First-principles data

| Compound | Case | Method | Remark | Gallium-71 quadrupolar coupling C_Q [MHz] |
|---|---|---|---|---|
| a-InGaZnO$_{4}$ at a low density of 5.24 g/cm³ | Ga atom (bonded to 4 O; 3.43 Å from the defect) at an O vacancy holding one H (charge +1; as H on metal; the missing O was bonded to 1 In, 1 Ga and 1 Zn; nearest metals Zn at 1.8 Å, In at 2.0 Å, Ga at 2.8 Å, Zn at 3.0 Å and Zn at 3.3 Å) | LAK on r2SCAN geometries | such values missed their lab check; a learned potential made the glass; the structure isn't a minimum in HSE06 | -16.7 |